First-principles data

We ran ωB97M-V//r2SCAN+rVV10 on AsH₃ adsorbate on the (101) surface of α-cristobalite SiO₂ with a single silanol coverage of 4.9 per nm² (coverage 0.61 per nm², intact) (remark: the same calculation in r2SCAN+rVV10 missed its lab check) and found that its adsorption energy, defined as E(adsorbate/surface) − E(surface) − E(free adsorbate) is -0.30 eV.